Calculated properties

We ran r2SCAN+rVV10 on the (101) face of TaV₂Mn₃ (#123) (8.3 Å film) and found that its D(E) averaged from about 0.2 eV below to about 0.2 eV above E_F is 0.789 states/eV per atom.
When the (001) face of PtAu₈ (#139) (6.1 Å film) is calculated with EV93 (remark: doubtful), the D(E) averaged from about 0.2 eV below to about 0.2 eV above E_F is 0.308 states/eV per atom.